Q: What does dielectric-dependent PBE0 give for the La0.6Ca0.4O1.3/4H-SiC heterojunction (remark: a learned potential made the glass)?
A: The calculated insulator gap is 4.98 eV.

Q: What does dielectric-dependent PBE0 give for amorphous Sc0.6Si0.4O1.46N0.16 on GaN (remark: a learned potential made the glass)?
A: The calculated insulator gap is 6.25 eV.

Task: estimate the dielectric-dependent PBE0 result for the LaTaO4/4H-SiC heterojunction (remark: a learned potential made the glass).
Answer: calculated insulator gap 5.80 eV

Task: estimate the dielectric-dependent PBE0 result for amorphous Hf0.8Zr0.2O2 on 4H-SiC (remark: a learned potential made the glass).
Answer: calculated insulator gap 6.07 eV

Task: estimate the dielectric-dependent PBE0 result for the Al0.9Nb0.1O1.6/GaN heterojunction (remark: a learned potential made the glass).
Answer: calculated insulator gap 6.92 eV

Task: estimate the dielectric-dependent PBE0 result for amorphous Al0.9Ca0.1O1.45 on GaN (remark: a learned potential made the glass).
Answer: calculated insulator gap 7.08 eV

Q: What does dielectric-dependent PBE0 give for amorphous HfTiO4 on 4H-SiC (remark: a learned potential made the glass)?
A: The calculated insulator gap is 5.13 eV.

Task: estimate the dielectric-dependent PBE0 result for the La0.9Ti0.1O1.55/GaN heterojunction (remark: a learned potential made the glass).
Answer: calculated insulator gap 5.12 eV